Calculated properties

BaSr₃Ca₂O₆ (C2/m) by r2SCAN => density 4.755 g/cc, average nearest-neighbor distance 2.447 Å, lattice parameter a 11.41 Å, lattice parameter b 5.139 Å, cell parameter along the c axis 7.233 Å, β (conventional cell) 108.3 °
ordered Hf₀.₇₅Ti₀.₂₅RhAs (P4̄3m) by AM05 => volume 18 Å3/atom
BaAs3 (C2/m) by HSE06 => volume 28 Å3/atom
NbRu7 (P-6m2) by LDA => DOS near EF (about ±0.2 eV) 0.877 states/eV per atom
FeAlH₆ (R3̄) by HSE06 => min. optical phonon freq. at Γ (imag. as negative) 221.2 1/cm
ordered GaTa₀.₅Nb₀.₅O₄ (P2) by PBEsol (remark: doubtful) => directional harmonic mean hole mass ⟨1/mh*⟩⁻¹ 2.087 m0
ordered Hf₀.₂Zr₀.₈S₀.₆Se₁.₄ (P3m1), +3% [112̄0] uniaxial strain, lateral dimensions fixed by PBEsol0 => calculated minimum direct energy gap 2.086 eV
BaAu₂PbTe₄ (I222), constrained to the BaAu₂GeTe₄ lattice by PBEsol (remark: doubtful: it relaxed to a cell whose proportions differ from the given one's by over 8%; without LO-TO splitting) => highest optical phonon frequency at Γ 160 1/cm